Task: estimate the r²SCAN result for RbGd(SO4)2·H2O in P21/c.
Answer: absolute energy difference between the majority- and minority-spin VBMs 0.01 eV